First-principles data

Compound; Space group; Method; Average volume per atom [Å³/atom]
BiCu2SbS4; Cm; r2SCAN+rVV10; 21.2
La47NbAl16; I4/mmm; GGA-PBEsol; 28.8